Pd6AuIn8 (R-3)
functional: DFT (PBEsol)
volume per atom: 19 Å³/atom

CrAuSe4 (P2/m), Au_Se^× center (next to 2 Cr and 1 Se), supercell of 24 atoms
functional: DFT (PBEsol)
average DOS within approximately ±0.4 eV of the Fermi level: 0.320 states/eV per atom
electron spin polarization in an energy window around EF: 4.31 %
total magnetization of the cell: 0.182 μ_B
largest single-site spin moment (m_max): 2.726 μ_B